{"formula": "a single Cu adatom on Ru(0001) with Al in a quarter of its top layer", "xc": "GGA-PBEsol", "remark": "the added element's arrangement is assumed", "d_min(adatom–Ru) at the lowest-energy adsorption site [angstrom]": 2.51, "perpendicular height over the clean surface's highest atom, in the most favorable site [angstrom]": 1.78, "Bader charge at the most stable site [e]": 0.03, "absolute Hirshfeld spin moment of the adatom at its most stable site [μB]": 0.00}